First-principles data

r2SCAN+rVV10 gives the reaction Br(g) → Br(surface) on Nb(110) surface carrying 3.3 adsorbed bromine atoms per nm², with no termination before adsorption (A = 0.92 nm² per surface cell) (remark: this method missed its lab check) an average ΔE of reaction over the coverage range from zero to the present coverage of -4.74 eV. r2SCAN+rVV10 gives the reaction HF(g) → HF(surface, split or whole) on β-Si3N4(0001) with 6.0 OH and 6.0 NH per nm², after adsorbing 0.7 HF per nm² (1.50 nm² cell) (remark: not checked against measurements; the starting surface has a lower form) an average ΔE of reaction over the coverage range from zero to the present coverage of -1.01 eV. rev-vdW-DF2//r2SCAN+rVV10 predicts that the reaction O(g) → O(surface) on 4H-SiC(000-1), with one H on each top C atom, after adsorbing 24.4 O per nm² (0.98 nm² cell) (remark: r2SCAN+rVV10 missed its lab check on metals; a rebuilt layer, which a real surface needn't reach; on the hexagonally stacked one of this polytype's two terraces) has an average ΔE of reaction over the coverage range from zero to the present coverage of -6.12 eV. r2SCAN+rVV10 gives the reaction Br(g) → Br(surface) on Rh(111) surface carrying 12.1 adsorbed bromine atoms per nm², with no termination before adsorption (A = 0.75 nm² per surface cell) (remark: this method missed its lab check; a rebuilt layer, which a real surface needn't reach; r2SCAN+rVV10's magnetism here may be an artefact) an average ΔE of reaction over the coverage range from zero to the present coverage of -2.59 eV.